NaAg3S2 [Fd-3m] / r²SCAN shifted to the HSE06 gap / long-wavelength refractive index 2.59 / electronic part of the relative permittivity (ε_el) 6.72 / refractive index at 589 nm 2.87 / direct-transition absorption onset at α = 1 × 10⁴ cm⁻¹ 2.44 eV / calculated E_onset − E_g 0.49 eV / direct-transition absorption onset at α = 10 × 10⁴ cm⁻¹ 2.89 eV
KScCr2O8 [P-3m1] / r2SCAN / m_e* (DOS) 3.5 m₀ / electron effective density of states (Nc) at 300 K 1.6e+20 cm^-3 / spacing of the two lowest CBs 0.00 eV / hole effective mass m_h* 2.8 m₀ / m_dh* 4.7 m₀ / effective density of states in the valence band at 300 K 2.6e+20 cm^-3
Ni3In [I4/mmm] / r2SCAN / V_zz at the In nucleus -0.85 ×10²¹ V/m² / In quadrupolar asymmetry parameter η_Q 0.12 / abs(C_Q) for In 15.9 MHz / frequency of the uppermost In NQR line 2.65 MHz
Sc5MgZn6 [Immm] / r2SCAN / ΔH_f -0.37 eV per atom
Ca(BF4)3 [P6_3/m] / HSE06 / calculated energy gap for one spin direction 11.33 eV
LiMn2(PO4)3 [P-1] / r²SCAN+U / V/N 11.4 Å³/atom
Sc2Co4Ga3 [Cmce] / r2SCAN / shortest Co–Ga bond length 2.43 Å / shortest Sc–Co bond length 2.69 Å
Ni5Zn2Ge [I4/mmm] / r2SCAN / volume-normalized absorption cross section of a small nanosphere in water (400–700 nm) 22 μm²/μm³ / volume-normalized absorption cross section of a small nanosphere in water (700–1350 nm) 4.0 μm²/μm³
BaAuBi [P6_3/mmc] / r²SCAN+rVV10 / interband ε_2 at 0.5 eV 9.5 / interband ε_2 at 0.75 eV 10 / interband ε_2 at 1 eV 10 / interband ε_2 at 1.25 eV 8.6 / interband ε_2 at 1.5 eV 9.9 / interband ε_2 at 2 eV 26
Pd3Te2Se6 [R-3] / r2SCAN / unscreened plasma energy of the conduction electrons 3.02 eV / minimum unscreened ħω_p over polarizations 2.69 eV / solar absorptance of an opaque sample 51 % / luminous transmittance of a 10 nm thick film 35 % / average interband ε₂ between 800 and 2500 nm 20
C17H13NO2 [P2_1] / r²SCAN+rVV10 / hole effective mass m_h* at 2° from [100] 19 m₀ / hole mass along the b-axis 48 m₀
Cd2SnGeAs4 [I-4] / r²SCAN+rVV10 / centre of gravity of the occupied Ge 4s states with respect to the top of the valence band -9.64 eV / Ge 4p electron count per atom (filled states) 2.4 / As 4s electron count per atom (filled states) 1.7 / centre of gravity of the occupied As 4s states with respect to the top of the valence band -10.85 eV / As 4p electron count per atom (filled states) 4.0 / centre of gravity of the occupied As 4p states with respect to the top of the valence band -2.70 eV
AgFeF5 [C2/c] / r²SCAN+U shifted to the HSE06 gap / long-wavelength refractive index 1.71 / electronic part of the relative permittivity (ε_el) 2.91 / refractive index at 589 nm 1.77 / long-wavelength birefringence 0.318 / optical birefringence at 589 nm 0.405 / constringence 13
AsOCl [C2] / r²SCAN+rVV10 / electron effective mass along an axis tilted 6 degrees from [10−1] 0.45 m₀ / m_e* along b 1.7 m₀ / electron effective mass along an axis tilted 25 degrees from [101] 3.8 m₀
Heusler YbPd2Sn / r2SCAN / ΔH_f -0.80 eV per atom
Na4La2Br9 [P-3c1] / r²SCAN+rVV10 / ΔH_f -1.93 eV per atom
C30H24N4 [P-1] / r2SCAN / r2SCAN-calculated gap in the absence of spin-orbit effects 0.45 eV
Ba2CuAuP2 [P-6m2] / r²SCAN+rVV10 / D(E_F) with spin-orbit interaction 0.13 per eV per atom
LaHoPdTe3 [P2_1/m] / r²SCAN+rVV10 / La-5d N(E_F) per eV per La atom 0.039 / La-4f N(E_F) per eV per La atom 0.010 / Ho-5d N(E_F) per eV per Ho atom 0.036 / Pd-4d N(E_F) per eV per Pd atom 0.049 / Te-5s N(E_F) per eV per Te atom 0.00 / Te-5p N(E_F) per eV per Te atom 0.024
FeSb3(PO4)6 [R3] / r²SCAN+U / effective density of states in the valence band at 300 K 8.7e+20 cm^-3 / energy separation to the next valence band of the same spin 0.00 eV / energy spacing ΔE between the α- and β-spin valence-band tops 0.13 eV
K2NiCl4 [I4/mmm] / r²SCAN+U+rVV10 / B_0 30 GPa
AmZnPO [R-3m] / r2SCAN / Am 6d electron count per atom (filled states) 1.5 / occupied Am 6d band centre relative to E_F -4.50 eV / Am 5f electron count per atom (filled states) 6.3 / occupied Am 5f band centre relative to E_F -0.93 eV / Zn 3d electron count per atom (filled states) 10 / occupied Zn 3d band centre relative to E_F -7.40 eV
B33 ZrAl / r2SCAN / unscreened plasma energy of the conduction electrons 4.47 eV / minimum unscreened ħω_p over polarizations 3.31 eV / first (lowest) plasmon energy 16.28 eV / solar absorptance of an opaque sample 48 % / luminous transmittance of a 10 nm thick film 30 % / bandwidth of hyperbolic dispersion 0.00 eV
C10H9NO6 [P-1] / r²SCAN+rVV10 / calculated direct band gap 3.22 eV